First-principles data

| Compound | System | Method | Remark | Result |
|---|---|---|---|---|
| Et2S adsorbed on bare Cu(111) | molecular adsorption, coverage 1.14 nm⁻² | vdW-DF2 | the same calculation in r2SCAN+rVV10 missed its lab check | adsorption energy (negative if bound) -0.65 eV |
| wurtzite ZnO | Zn-site Cr, charge +2, spin 1, about C3v symmetry, nucleus: O with 1 Cr at 1.79 Å and 3 Zn at 2.11 Å, 1.79 Å from the atom with the most spin | PBEsol on HSE06 geometries | - | isotropic ¹⁷O hyperfine coupling a 1.01 MHz; axial ¹⁷O hyperfine coupling b (A∥ = a + 2b) 3.82 MHz; quadrupole coupling eQVzz/h of ¹⁷O -1.83 MHz; net spin on the atom (in its Voronoi cell) 0.042 electrons |
| chlorine substituting for oxygen in amorphous indium zinc oxide with In:Zn = 1:1 | O site with d(O–Zn) = 1.93 Å and d(O–In) = 2.11, 2.13, 2.62 Å in the defect-free cell | HSE06 hybrid DFT | a learned potential made the glass; not checked against measurements; one site in one model; includes a lasting rearrangement of the glass; in a larger cell the conduction band may take its electrons | transition level below conduction band (+1/-1) -1.16 eV |
| gamma-InSe | Se-site Br, Wyckoff site 3a, coordination number 3 with In ligands, mean distance 2.65 Å, each chemical potential equal to the energy per atom of the pure element | HSE06 hybrid DFT | not checked against measurements | formation energy with Fermi level in mid gap 0.41 eV; most stable charge with Fermi level in mid gap 1 e; formation energy with Fermi level at valence band top (charge +1) -0.17 eV |
| reaction Co(Me-amd)2* + H* → Co(Me-amd)* + HMe-amd* on Si-terminated CoSi2(111) | HMe-amd: N,N'-dimethylacetamidine, Me-amd: N,N'-dimethylacetamidinate | RPBE//rev-vdW-DF2 | this method puts whole depositions too far uphill | reaction energy (each species adsorbed separately) -1.32 eV |
| dissociative ionization of gaseous AsS2 into AsS + S⁺ + 2 e⁻ by electron impact | - | B2GP-PLYP-D3(BJ)//ωB97X-D3(BJ) | not checked against measurements | thermochemical threshold energy at 0 K 12.86 eV |
| bare Mo(110) surface | MoCl5 adsorbed on a full inhibitor layer of acetylacetone (enol) (bound by Hacac → C5H7O2* + ½ H2; 3.3 per nm²), 1.54 nm² supercell | r²SCAN+rVV10 | not checked against measurements; the adsorbed precursor is ionized, so this holds only at about one per cell | molecular adsorption energy (negative if bound) -1.92 eV |
| dissociative ionization of gaseous MgBr(NH2) into Mg(NH2) + Br⁺ + 2 e⁻ by electron impact | - | PBE0-D3(BJ)//ωB97X-D3(BJ) | not checked against measurements | thermochemical threshold energy at 0 K 15.89 eV |
| reduced-density amorphous InGaZnO4 (ρ = 4.75 g cm⁻³) | O atom (bonded to 2 In and 1 Zn; 3.28 Å from the defect) at an O vacancy (charge 0; the missing O was bonded to 2 In and 1 Ga; nearest metals Ga at 1.4 Å, In at 1.7 Å, In at 2.3 Å, Ga at 3.3 Å and Zn at 3.8 Å) | LAK on r²SCAN geometries | such values missed their lab check; a learned potential made the glass | quadrupole coupling C_Q of ¹⁷O 5.15 MHz |
| fluorine substituting for oxygen in amorphous indium gallium zinc oxide (In:Ga:Zn = 1:3:6) | mean over sites, Fermi level at the conduction band minimum, against ½F2 and ½O2 | r2SCAN meta-GGA | a learned potential made the glass; not checked against measurements | formation energy (charge +1) -0.75 eV |
| aqueous cleavage of the Si-Si bond of SiH(OH)-SiH2 in the ring SiH(OH)(SiH2)4 (a cluster model of amorphous silicon) by OH⁻ | direct mechanism with no adduct intermediate, 3 additional explicit waters, etchant concentration 1 mol/L | ωB97M-V/C-PCM//B3LYP-D4 | this method missed its lab check; a lower path may exist | Gibbs energy barrier at 25 °C (largest rise from the reactants or any minimum reached first) 75.8 kJ/mol; log10 of the Eyring rate per bond in s⁻¹ (25 °C, 1 mol/L of etchant) -0.5 |
| O3/freestanding 1L-MoS2 with V_S in the top S plane at a concentration of 1 per 16 sites of that plane | coverage 0.72 per nm², reacted: split into O (on Mo) and O2 (unbound), 1 O-O bond opened | HSE06-D3//r²SCAN+rVV10 | not checked against measurements; other products may be lower | reactive adsorption energy from the gas (negative if exothermic) -6.29 eV |
| Sn-for-Al substitution at the (10-10) 180° domain wall of wurtzite-structure AlN | zigzag inversion domain boundary (IDB*), charge state q = +1, one defect per 93 Å² of wall, planar wall motion | LDA on r²SCAN+rVV10 geometries | not checked against measurements | barrier for the same area of wall without the defect 2.976 eV |
| OSG (SiCOH) with two methyl groups per three Si atoms (modeled as Si27C18O45H54) | reaction Si-CH3 + H2O → Si-OH + CH4 of one molecule with one Si-CH3 bond, single typical site: bond length 1.84 Å, Si under attack with 3 O and 1 C neighbors, departing C with 3 H and 1 Si neighbors and angles to the bond of 110°, 111° and 111° | r²SCAN+rVV10 | the glass is a bond-switching model | zero-point correction to the energy of the molecule beside the bond before it reacts (relative to the free gas and the empty glass) 0.07 eV; zero-point correction to the transition-state energy (relative to the free gas and the empty glass) -0.01 eV; zero-point correction to the reaction energy (from the free gas and the empty glass, with the by-product removed to the gas) 0.04 eV |
| 4H-SiC | C-site Br, Wyckoff position 2b, coordinated by 4 Si at an average distance of 1.88 Å, chemical potentials referenced to the elemental phases (Δμi = 0) | rev-vdW-DF2 with HSE06 band edges | not converged with the cell's size; an unsure finite-size correction; not checked against measurements | formation energy with Fermi level in mid gap 6.45 eV; most stable charge with Fermi level in mid gap 3 e |
| C2H2_ad → 2 CH_ad on Ir(211) | - | rev-vdW-DF2 | - | C-C distance in the transition state (breaking bond) 2.00 Å; magnitude of the transition state's imaginary frequency (rigid slab) 601 cm-1; net Bader charge on the adsorbate in the transition state -0.54 e; zero-point correction to the forward barrier -0.09 eV |
| WOCl4 adsorbate on W(110) | - | detailed balance with unit sticking on r²SCAN+rVV10//rev-vdW-DF2 | the same calculation in rev-vdW-DF2 missed its lab check on binding energies; some starts fell apart, so it may be short-lived | log10 of the desorption rate constant in s⁻¹ (200 °C) -38.1; log10 of the desorption rate constant in s⁻¹ (300 °C) -28.4; log10 of the desorption rate constant in s⁻¹ (400 °C) -21.6 |
| a shorted capacitor of polar (Pca21) Hf0.5Zr0.5O2 (111) between Ir(111) electrodes | 8 cation planes thick, ordered alloy, fcc Ir strained to fit the film, abrupt single-domain model, polarization counted from cubic fluorite, planes counted from the interface that the polarization points away from | r²SCAN+rVV10 | not checked against measurements | density of states at the Fermi level in cation plane 7 0.0041 per eV per cation; density of states at the Fermi level in cation plane 8 0.073 per eV per cation |
| H2O adsorbed on hydroxylated monoclinic ZrO2(-111), with 2.3 terminal OH, 2.3 bridging OH and 2.3 H2O per nm² | coverage 0.75 per nm², intact | r²SCAN+rVV10 | - | shortest bond from adsorbate O to surface Zr 2.31 Å; shortest hydrogen bond (O-H···O, from the adsorbate's H to the acceptor) 1.62 Å; largest change in O-H bond length on adsorption 0.052 Å |
| the reactant complex of the gas-phase protolysis IrCl3 + CH3OH → Ir(CH3O)Cl2 + HCl | triplet | ωB97X-D3(BJ) | - | H-Cl distance (bond that the reaction forms) 2.48 Å; H-Cl Mayer bond order (bond that the reaction forms) 0.06 |
| CH3CHCH2 adsorbate on Co(0001) | - | r²SCAN+rVV10//rev-vdW-DF2 | the same calculation in rev-vdW-DF2 missed its lab check | adsorption energy (negative if bound) -1.34 eV; formation energy (against CH4(g) and H2(g)) 1.82 eV |
| the gas-phase dissociative ionization e⁻ + Al(CH2SiMe3)Cl2 → AlCl2 + CH2SiMe3⁺ (rearranged) + 2 e⁻ | - | r²SCAN-D4//ωB97X-D3(BJ) | not checked against measurements | thermochemical threshold energy at 0 K 9.95 eV |
| the gas-phase reaction Mo(tBu)F5 → MoF5 + tBu | - | CCSD(T)//PBE0-D3(BJ) | - | bond dissociation enthalpy at 298 K 117.3 kJ/mol |
| the gas-phase ion-pair formation e⁻ + SF3 → SF2⁺ + F⁻ + e⁻ | - | ωB97M-V//ωB97X-D3(BJ) | not checked against measurements | thermochemical threshold energy at 0 K 9.10 eV |